crystal & case & theory & remark & formation energy w.r.t. H₂ gas [eV] \\
\hline
atomic H adsorbed on Al/Ni-terminated NiAl(110) precovered with 1.2 iPr-amd per nm² & 1.64 nm² cell, iPr-amd: N,N'-diisopropylacetamidinate & r²SCAN+rVV10//rev-vdW-DF2 & the same calculation in rev-vdW-DF2 missed its lab check on clean surfaces & -0.52 \\